With LAK with a full core hole on r2SCAN geometries, we obtain for an O atom (neighbours Ga at 1.83 Å (which has 4 O), Zn at 1.94 Å (4 O), In at 2.35 Å (6 O), In at 2.50 Å (6 O); 2.53 Å from the defect) at an O vacancy (charge +2; the missing O was bonded to 2 In and 1 Ga; nearest metals Ga at 2.3 Å, In at 2.5 Å, In at 2.6 Å, Zn at 2.9 Å and In at 3.1 Å) in amorphous 3:2:1 indium-gallium-zinc oxide (remark: such values missed their lab check; a learned potential made the glass) a chemical shift of the O K absorption edge onset vs. the same atom with the defect absent of -0.09 eV and a shift of the intensity-weighted mean energy of the O K-edge absorption vs. the same atom with the defect absent of -0.17 eV.

Calculations on an O atom (neighbours Ga at 1.80 Å (which has 4 O), Ga at 1.81 Å (4 O); 1.99 Å from the defect) at an O vacancy (charge 0; the missing O was bonded to 2 In and 1 Ga; nearest metals In at 1.7 Å, In at 1.7 Å, Ga at 2.6 Å, Ga at 3.1 Å and Ga at 3.3 Å) in amorphous In-Ga oxide (In:Ga = 2:1) with r2SCAN with a full core hole (remark: such values missed their lab check; a learned potential made the glass; it may ionize in a larger cell) yield a chemical shift of the O K absorption edge onset vs. the same atom with the defect absent of -0.75 eV and a shift of the intensity-weighted mean energy of the O K-edge absorption vs. the same atom with the defect absent of 0.05 eV.